Calculated properties

* PbGe4O9 (space group C2), +3.6% uniaxial strain along [100]: HSE theoretical E$_{gap}$ 5.25 eV
* ZrAuSb (space group Pnma, orthorhombic): GGA-PBEsol formation energy -0.47 eV atom⁻¹
* ordered Al$_{0.8}$Ga$_{0.2}$Sb (space group I$\bar{4}$, tetragonal): r²SCAN transverse sound velocity v$_{t}$ of the polycrystalline aggregate 2.718 km s⁻¹, θ$_{D}$^el 291.1 K
* Sn$_{3}$P$_{4}$ (space group P$\bar{4}$3m, cubic): LDA strong optical absorption onset E$_{onset}$ at 10 μm⁻¹ 1.434 eV, reflectance at 589 nm 50.26 %, refractive index n (λ = 589 nm) 4.911, extinction coefficient k at 589 nm 2.134, refractive index n (λ = 193 nm) 0.953, extinction coefficient k at 193 nm 2.494
* BaYZn$_{2}$Ga$_{2}$ (space group P$\bar{3}$m1, trigonal): SevenNet-l3i5 (machine-learned potential) formation energy -0.50 eV atom⁻¹
* CeRuBiO (space group P4/nmm, tetragonal): GGA-PBEsol density of states within about 0.2 eV of the Fermi energy 2.089 states/eV per atom, near-E$_{F}$ spin polarization 74.17 %, arithmetic mean of the Voigt and Reuss shear moduli 36.02 GPa, Young's modulus (Voigt–Reuss–Hill average) 95.32 GPa, elastic tensor component C$_{11}$ 156.0 GPa, elastic tensor component C$_{12}$ 89.04 GPa
* SiSn (space group I-4), -0.8% biaxial strain in the (001) plane: evGW@r2SCAN theoretical E$_{gap}$ 0.84 eV
* cobalt distannide (space group I4/mcm, tetragonal), +1.6% biaxial strain in the (100) plane, other dimensions held: r²SCAN average distance from each atom to its closest neighbor 2.730 angstrom, shortest Co–neighbor distance in the first coordination shell 2.730 angstrom, longest Co–neighbour distance in the first coordination sphere 2.759 angstrom
* BaCa$_{5}$ZrO$_{8}$ (space group Immm, orthorhombic): r²SCAN formation energy -3.25 eV atom⁻¹
* TiMn (space group P4/nmm, tetragonal): LDA (remark: doubtful: it includes the strain energy of another functional's geometry) formation energy -0.09 eV atom⁻¹
* BaMgNi$_{5}$P$_{2}$ (space group P4/mmm, tetragonal): mBEEF density of states within about 0.2 eV of the Fermi energy 0.630 states/eV per atom
* stannite copper cadmium germanium selenide: PET-MAD-S 1.6+D3(BJ) (machine-learned potential) formation energy -0.40 eV atom⁻¹